## electron-impact ion-pair formation from gas-phase PtF₆ giving PtF₅⁺ and F⁻
B2GP-PLYP-D3(BJ)//ωB97X-D3(BJ) results
remark: not checked against measurements
thermochemical onset at 0 K: 11.81 eV

## gas-phase dissociative ionization e⁻ + SbH2(iPr) → SbH(iPr) + H⁺ + 2 e⁻
B2GP-PLYP-D3(BJ)//ωB97X-D3(BJ) results
remark: not checked against measurements
thermochemical onset at 0 K: 16.28 eV

## the gas-phase dissociative electron attachment e⁻ + C2HF5 → CF3⁻ + CHF2, parent molecule: pentafluoroethane
CCSD(T)//ωB97X-D3(BJ) results
remark: not checked against measurements
thermochemical onset at 0 K: 2.35 eV

## IrCl₂ + Br⁺ + 2e⁻ channel in the electron ionization of gas-phase IrCl₂Br
B2GP-PLYP-D3(BJ)//ωB97X-D3(BJ) results
remark: not checked against measurements
thermochemical onset at 0 K: 13.78 eV

## LuF + F⁺ + 2e⁻ channel in the electron ionization of gas-phase LuF₂
ωB97M-V//ωB97X-D3(BJ) results
remark: not checked against measurements
thermochemical onset at 0 K: 23.07 eV

## gas-phase dissociative ionization e⁻ + BMe2(NSi2H6) → BMe(NSi2H6)⁺ + CH3 + 2 e⁻
ωB97M-V//ωB97X-D3(BJ) results
remark: not checked against measurements
thermochemical onset at 0 K: 9.73 eV

## SiH₃ + H⁺ + 2e⁻ channel in the electron ionization of gas-phase SiH₄
CCSD(T)//ωB97X-D3(BJ) results
remark: not checked against measurements
thermochemical onset at 0 K: 17.50 eV

## gas-phase dissociative electron attachment e⁻ + iPrNH2 → CH3CH(CH2)NH2 + H⁻, parent molecule: isopropylamine
ωB97M-V//ωB97X-D3(BJ) results
remark: not checked against measurements
thermochemical onset at 0 K: 3.56 eV

## dissociative ionization of gaseous AuCl(PH₃) by electron impact to give AuCl + PH₃⁺ + 2 e⁻
r2SCAN-D4//ωB97X-D3(BJ) results
remark: not checked against measurements
thermochemical onset at 0 K: 12.27 eV

## the gas-phase dissociative electron attachment e⁻ + c-C4H3F5 → C4H3F4 (SMILES F[C]1CC(F)C1(F)F) + F⁻, parent molecule: 1,1,2,2,3-pentafluorocyclobutane
r2SCAN-D4//ωB97X-D3(BJ) results
remark: not checked against measurements
thermochemical onset at 0 K: 1.61 eV

## gas-phase dissociative ionization e⁻ + GeH2(iPr) → GeH2⁺ (as loosely held pieces) + iPr + 2 e⁻
CCSD(T)//ωB97X-D3(BJ) results
remark: not checked against measurements
thermochemical onset at 0 K: 10.79 eV

## dissociative electron attachment to gas-phase SnH₂(NH₃) yielding H⁻ and SnH(NH₃)
ωB97M-V//ωB97X-D3(BJ) results
remark: not checked against measurements
thermochemical onset at 0 K: 2.01 eV

## gas-phase dissociative ionization e⁻ + Te(iPr) → Te + iPr⁺ + 2 e⁻
r2SCAN-D4//ωB97X-D3(BJ) results
remark: not checked against measurements; a structure keeps a stray imaginary mode
thermochemical onset at 0 K: 9.33 eV

## dissociative ionization of gaseous Ir(NH₂)₂ by electron impact to give Ir(NH₂) + NH₂⁺ + 2 e⁻
B2GP-PLYP-D3(BJ)//ωB97X-D3(BJ) results
remark: not checked against measurements
thermochemical onset at 0 K: 14.75 eV

## gas-phase ion-pair formation e⁻ + PH2(OEt) → PH(OEt)⁺ + H⁻ + e⁻
PBE0-D3(BJ)//ωB97X-D3(BJ) results
remark: not checked against measurements
thermochemical onset at 0 K: 10.39 eV

## the gas-phase dissociative ionization e⁻ + InClI2 → InI2⁺ + Cl + 2 e⁻
B2GP-PLYP-D3(BJ)//ωB97X-D3(BJ) results
remark: not checked against measurements
thermochemical onset at 0 K: 10.86 eV